First-principles data

Q: What does OFR2 give for C$_{10}$H$_{14}$MgN$_4$O$_8$ (space group P$\bar{1}$, no. 2) (remark: doubtful)?
A: The CBM effective mass is 2.62 m_0.